1. Co9Cu (space group Amm2), (010) surface, 18.8 Å film: PBE magnetic moment 1.50 Bohr magnetons per atom
2. Heusler MnNi2Sn (space group Fm-3m): PBE magnetic moment 1.04 Bohr magnetons per atom; vs experiment: saturation moment per atom = 1.02 μB